DFT results

TiVBr2Cl2 (P2/c) was studied in r2SCAN+rVV10, where its total magnetic moment per atom equals 0.0 μB per atom. YSb(BO3)2 (R-3) was studied in GGA-PBE, where its total magnetic moment per atom equals 0.0 μB per atom. Heusler DyPd2In was studied in r²SCAN (remark: 4f moments left out), where its total magnetic moment per atom equals 0.0 μB per atom. RbRh2Sb2 (I4/mmm) was studied in r²SCAN, where its total magnetic moment per atom equals 0.0 μB per atom. Within GGA-PBE, HfNiSi (Pnma) is found to have a total magnetic moment per atom of 0.0 μB per atom. CaFe2O2S2 (C2/c) was studied in r²SCAN, where its total magnetic moment per atom equals 0.0 μB per atom. RbMnF4 (P21/c) was studied in r2SCAN+U (remark: the magnetic order is undecided), where its total magnetic moment per atom equals 0.7 μB per atom. LuSCl (P21/c) was studied in r2SCAN+rVV10, where its total magnetic moment per atom equals 0.0 μB per atom.